With DFT (PBE), we obtain for 2H-SZn (+1.2% shear strain between [11-20] and [1-100]) a mean distance to the closest neighbouring atom of 2.355 angstrom, a shortest S–neighbor distance in the first coordination shell of 2.355 angstrom and a longest S bond length in the first coordination shell of 2.362 angstrom.
Calculations on cubic CoCr4CuO8 in #216 (on the lattice of CoCuRh4O8) with RPBE yield a density of states within about 0.4 eV of the Fermi energy of 0.362 states/eV per atom, a spin polarisation of the electronic states near the Fermi level of 87.72 % and a highest spin moment of any atom of 2.809 μB.
Calculations on monoclinic O5PbSe2 in #14 (-1.5% uniaxial strain along [010]) with DFT (r2SCAN) yield an orientationally averaged effective hole mass (harmonic average) of 1.534 m0, an energy relative to the unstrained structure of 1.009 meV/atom and a σ (uniaxial, tension positive) of -1.135 GPa.
With GW (G0W0 from PBE), we obtain for Al4PAs3 in P3m1 a calculated lowest direct band-gap energy E_dir of 2.483 eV.
With B3LYP, we obtain for monoclinic AuCuO2Rb2 in #12 a calculated electronic band gap of 2.6 eV.
With DFT (LDA), we obtain for hexagonal FeS2SbTe2 in #187 a density of states within about 0.2 eV of the Fermi energy of 0.684 states/eV per atom, a spin polarisation of the electronic states near the Fermi level of -10.26 % and a highest spin moment of any atom of 1.254 μB.
With GW (G0W0 from PBE), we obtain for monoclinic ordered In0.5Sc0.25Al0.25N in #6 (+3% biaxial strain in the (100) plane) a calculated lowest direct band-gap energy E_dir of 1.631 eV.
With DFT (r2SCAN), we obtain for rhombohedral BiPtSb in #146 an a-axis length of 9.382 angstrom, a cell length c of 11.52 angstrom, a D_calc of 11.94 g cm⁻³, a mean distance to the closest neighbouring atom of 2.725 angstrom, a shortest Sb–neighbor distance in the first coordination shell of 2.677 angstrom and a longest Sb bond length in the first coordination shell of 2.919 angstrom.
With PET-OMat-S (machine-learned potential), we obtain for trigonal HfN3NbZr in #156 (+1% biaxial strain in the (0001) plane) an energy relative to the unstrained structure of 2.526 meV/atom and an average in-plane normal stress (+ tensile, − compressive) of 3.531 GPa.
With DFT (PBEsol), we obtain for trigonal GdO3Y in #156 (-1% uniaxial strain along [1-100]) an avg. transverse strain ε_T of 0.445 %.
With DFT (r2SCAN), we obtain for trigonal ordered ZnS0.5Se0.5 in #156 a volume of 21 A^3/atom.
With PBE+SOC, we obtain for Nb5Ge3 in I4/mcm a calculated electronic band gap of 0.0 eV. In experiments on it, the band gap is 0 eV (a metal, no gap).
Calculations on orthorhombic MoO6Te in #38 (at 6 GPa) with DFT (PBE) yield a volume of 14 A^3/atom.
Calculations on Cu3Au-type Ni3Pt (at 8 GPa) with DFT (LDA) yield a net magnetization of 0.5 μB/atom. Measurements on Ni3Pt (Cu3Au type, Pm-3m) at ambient pressure find a saturation moment per atom of 0.415 μB (0 K, ordered state).
With PW91, we obtain for monoclinic ordered Zr0.25Ti1.75N in #8 (+2% biaxial strain in the (001) plane, other dimensions held) a density of states within about 0.4 eV of the Fermi energy of 0.571 states/eV per atom, an energy relative to the unstrained structure of 14.31 meV/atom and an average in-plane normal stress (+ tensile, − compressive) of 8.482 GPa.
With DFT (PBE), we obtain for orthorhombic MoSb2 in #58 (on the lattice of CrSb2) a density of states within about 0.2 eV of the Fermi energy of 0.775 states/eV per atom.
Calculations on KMgBi in P4/nmm (+0.75% shear strain between [100] and [001]) with DFT (PBE) yield a mean distance to the closest neighbouring atom of 3.239 angstrom, a shortest Bi–neighbor distance in the first coordination shell of 3.017 angstrom and a longest Bi bond length in the first coordination shell of 3.022 angstrom.
With MACE-MPA-0 (machine-learned potential), we obtain for tetragonal C2MoTi in #123 a frequency of the lowest Γ-point optical mode (negative values denote imaginary frequencies) of 178.8 cm^-1.
With PET-OMat-S (machine-learned potential), we obtain for rhombohedral AlAs4Ga6P3 in #160 (-1.5% uniaxial strain along [11-20]) a volume of 22 A^3/atom.
Calculations on trigonal Al5GaP6 in #157 (+1.6% biaxial strain in the (0001) plane) with DFT (PBE) yield a frequency of the lowest Γ-point optical mode (negative values denote imaginary frequencies) of 98.77 cm^-1.
With PET-OMat-S (machine-learned potential), we obtain for In2PSb in R3m a bulk modulus of 44 GPa.
Calculations on 4H-S2Sn with DFT (LDA) yield a bulk modulus of 42 GPa. Experimentally, S2Sn (berndtite, P-3m1) has a bulk modulus of 29 GPa (single crystal, isothermal, linear P-V fit to 5 GPa, static compression).
Calculations on pyrochlore Ge2In2O7 (at 6 GPa) with DFT (PBEsol) yield a m_e* of 0.20 m0.
With DFT (r2SCAN), we obtain for rhombohedral Fe3O6S in #146 (at 5 GPa) an a-axis length of 5.147 angstrom, a cell length c of 14.48 angstrom, a D_calc of 4.431 g cm⁻³, a mean distance to the closest neighbouring atom of 1.755 angstrom, a shortest Fe–neighbor distance in the first coordination shell of 1.813 angstrom and a longest Fe bond length in the first coordination shell of 2.106 angstrom.